crystal  symmetry  system  functional  remark  ΔE_f [eV]
intermetallic IrPt  R-3m  neutral vacant platinum site, 32-atom simulation cell, Ir-rich chemical potentials  DFT (PBEsol)  doubtful  1.39
ordered Sn0.5Si0.5C  P3m1  neutral vacant tin site (site 2 of 3), 36-atom supercell, referenced to the pure elements  DFT (PBE)  doubtful: it includes the strain energy of another functional's geometry  5.21
intermetallic Li2Ca  Fd-3m  neutral vacant calcium site, 24-atom simulation cell, Li-rich chemical potentials  PET-OMAD-S (machine-learned potential)  -  0.86
NbWSSe3  P3m1  neutral W vacancy, 24-atom cell, from the pure elements  r2SCAN+rVV10  doubtful: it includes the strain energy of another functional's geometry  5.24
Nb  I4/mmm  neutral Nb interstitial, under +1.5% of biaxial strain in the (001) plane, 32-atom cell, from the pure elements  GFN1-xTB (tight binding)  -  4.90
Ga5AlN6 (gallium aluminum nitride)  Cm  neutral aluminum on the gallium site (site 3 of 5), 24-atom supercell, referenced to the pure elements  DFT (PBEsol)  -  -1.75
CaSO4  Pmn21  neutral vacant sulfur site, 24-atom supercell, referenced to the pure elements  DFT (PBEsol)  -  14.01
C15 Ni2Sc  -  neutral vacant scandium site, 24-atom simulation cell, Ni-rich chemical potentials  DFT (r2SCAN)  -  0.36
TaWS2Se2  P3m1  neutral W-on-Ta antisite, 24-atom cell, from the pure elements  DFT (PBE)  doubtful: it includes the strain energy of another functional's geometry  0.65
Mg3Zn4O7  R3m  neutral Mg-on-Zn antisite (site 4 of 4), 42-atom cell, from the pure elements  PET-OMat-S (machine-learned potential)  -  -2.36
intermetallic W3Ag  Pm-3m  neutral tungsten on the silver site, 32-atom simulation cell, W-rich chemical potentials  PET-MAD-S 1.6 (machine-learned potential)  -  2.50
TiSiC2  P3m1  neutral vacant carbon site (next to 3 Si and 1 Ti), 36-atom supercell, referenced to the pure elements  DFT (PBEsol)  -  2.43
MoNbTe4 (molybdenum niobium telluride)  P-6m2  neutral vacant tellurium site (next to 3 Nb), 24-atom supercell, referenced to the pure elements  rev-vdW-DF2  -  2.12
Li3Ag3Sn2  Pmm2  neutral Sn vacancy (site 1 of 2), under -1% of biaxial strain in the (001) plane (on the ordered crystal's own axes), 32-atom cell, from the pure elements  DFT-LDA  doubtful: it includes the strain energy of another functional's geometry  1.85
intermetallic Ir3Al  Pm-3m  neutral iridium on the aluminum site, 32-atom simulation cell, Ir-rich chemical potentials  DFT (PBEsol)  -  -0.67
SnGe3O8  Cmmm  neutral Ge vacancy (site 1 of 2), 24-atom cell, from the pure elements  DFT (PBEsol)  -  11.61
ordered Hf0.25Ti0.5Zr0.25S2  P2/m  neutral hafnium on the titanium site (site 1 of 2), 24-atom supercell, referenced to the pure elements  DFT-LDA  doubtful: it includes the strain energy of another functional's geometry  -0.82
HfMoAs2 (hafnium molybdenum arsenide)  Imm2  neutral molybdenum on the arsenic site (next to 2 Hf and 4 Mo), 36-atom supercell, referenced to the pure elements  DFT (PBEsol)  -  3.10
GaSe  -  neutral Ga vacancy (site 1 of 3) in a sheet, 36-atom cell, Ga-rich  DFT (PBEsol)  -  2.32
Li2Si (lithium silicide)  R-3m  neutral silicon on the lithium site (11-fold site), 24-atom simulation cell, Si-rich chemical potentials  RPBE  -  0.93
GaBSb2  R3m  neutral Sb vacancy (next to 3 B and 1 Ga), 28-atom cell, from the pure elements  DFT (PBEsol)  -  0.60
PdSeS  P21/c  neutral selenium on the palladium site (site 1 of 2), 24-atom supercell, referenced to the pure elements  optB88-vdW  doubtful: it includes the strain energy of another functional's geometry  1.44
Zn2CdS2Se  Imm2  neutral zinc on the cadmium site, 30-atom supercell, referenced to the pure elements  PBE+D3  doubtful: it includes the strain energy of another functional's geometry  -0.34
ordered Cd0.75Zn0.25S  P3m1  neutral vacant cadmium site (site 2 of 3), biaxial ε_∥ = -2.4%, (0001) plane in the ordered lattice's basis, cell size 32 atoms, μ_i at pure-element values  DFT-LDA  doubtful  3.23